DFT results

Within r²SCAN ΔSCF on r²SCAN+rVV10 geometries, an F atom (bonded to C, and to Ti of the surface) of intact adsorbed CHF3 on bare anatase TiO2(101) (coverage 0.86 per nm²) (remark: its lab check passed, but had no case like this) is found to have a core-level F 1s binding energy (from the vacuum level of the adsorbate-free surface, calibrated to one measured line) of 693.39 eV. Within r²SCAN ΔSCF on r²SCAN+rVV10 geometries, an F atom (bonded to Mo, and to Zn of the surface) of intact adsorbed MoF6 on hydroxylated w-ZnO(0001) with a bridging OH coverage of 5.6 nm⁻² (θ = 0.92 nm⁻²) (remark: its lab check passed, but had no case like this; the slab has an unscreened polarization field; partly dissociated, with a bond stretched by over 18%; the slab's own field lowers the top's lines by roughly 0.2 eV against the substrate's; a bond of the surface opens) is found to have a core-level F 1s binding energy (from the vacuum level of the adsorbate-free surface, calibrated to one measured line) of 687.22 eV. An F atom (bonded to 2 Al of the surface; F-surface Al 1.75 to 1.78 Å) of reacted F2 (split into 2 × F (on Al)) on non-crystalline Al2O3 carrying 7.2 fluorine atoms per nm² of surface (θ = 0.90 nm⁻²) was studied in HSE06 ΔSCF on r²SCAN+rVV10 geometries (remark: its lab check passed, but had no case like this; one small patch, and a learned potential made the glass; the surface is metastable, as it has a lower form; other products may be lower), where its core-level F 1s binding energy (from the vacuum level of the adsorbate-free surface, calibrated to one measured line) equals 695.06 eV. An F atom (bonded to W; one of 3 alike) of intact adsorbed WF6 on non-crystalline HfO2 carrying 6.7 fluorine atoms per nm² of surface (θ = 0.84 nm⁻²) was studied in PBEsol ΔSCF on r²SCAN+rVV10 geometries (remark: its lab check passed, but had no case like this; one small patch, and a learned potential made the glass; the surface is metastable, as it has a lower form; a bond of the surface opens), where its core-level F 1s binding energy (from the vacuum level of the adsorbate-free surface, calibrated to one measured line) equals 690.80 eV.